Computed values

ZrRhGa (P-6m2, No. 187) was studied in r²SCAN, where its bulk elastic modulus equals 158 GPa. Fe4Pt3Ni (Pmmm, No. 47) was studied in MACE-MPA-0 (machine-learned potential), where its bulk elastic modulus equals 199 GPa. B2 VRu was studied in BEEF-vdW, where its bulk elastic modulus equals 246 GPa. Within SevenNet-0 (machine-learned potential), Na2SnH5F (I4mm, No. 107) (remark: doubtful: it relaxed to a cell whose proportions differ from the given one's by over 8%) is found to have a bulk elastic modulus of 23 GPa. CrRu3 (Pmmn) was studied in PBEsol, where its bulk elastic modulus equals 327 GPa. Ti2CoIrGe2 (Pmc21) was studied in PET-OMat-S (machine-learned potential), where its bulk elastic modulus equals 171 GPa. Within PET-MAD-S 1.6+D3(BJ) (machine-learned potential), Ba3As2S8 (P-3m1, No. 164) is found to have a bulk elastic modulus of 36 GPa. Within EAM (force field), ZrPt6Ag (P4/mmm) is found to have a bulk elastic modulus of 188 GPa. In4BP5 (R3m, No. 160) was studied in PET-OMAD-S (machine-learned potential), where its bulk elastic modulus equals 71 GPa. Ca3GeO5 (P-43m, No. 215) was studied in MACE-MPA-0 (machine-learned potential), where its bulk elastic modulus equals 96 GPa. Within SevenNet-l3i5 (machine-learned potential), Sc2FeAl4Sn2 (I4/mmm, No. 139) is found to have a bulk elastic modulus of 88 GPa. InGa3As3Sb (P3m1) was studied in PET-OMAD-S (machine-learned potential), where its bulk elastic modulus equals 56 GPa. BaS (P6_3/mmc, No. 194) was studied in r²SCAN, where its bulk elastic modulus equals 43 GPa. In the lab, BaS (Fm-3m) shows a bulk modulus of 55.1 GPa (powder, isothermal, pressure derivative assumed 5.5, static compression). Within MACE-MPA-0 (machine-learned potential), Ti5In4Ge (P4/mmm, No. 123) is found to have a bulk elastic modulus of 103 GPa. Within r²SCAN, V2Pt3 (Cmcm, No. 63) is found to have a bulk elastic modulus of 255 GPa. IrGe (Pnma, No. 62) was studied in PET-OMAD-S (machine-learned potential), where its bulk elastic modulus equals 183 GPa.